First-principles data

compound	space group	system	method	result
CrHfTaC3	Imm2	-	r2SCAN	volume 11.1 Å³/atom
Zr3AlN	Cmcm	+1% uniaxial strain along [010]	r2SCAN	density of states within about 0.2 eV of the Fermi level 0.530 states/eV per atom; energy relative to the unstrained cell 0.968 meV/atom; uniaxial stress, positive in tension 1.720 GPa
CP2Si	P1	-	HSE06	calculated band gap 0.42 eV
MgZnZr	P4/nmm	-	TPSS	calculated band gap 0.00 eV